First-principles data

Task: estimate the HSE06 result for C₁₃H₈N₂O₅ in Fdd2, No. 43.
Answer: calculated E_g^dir 3.53 eV and calculated band-gap energy (incl. SOC) 3.42 eV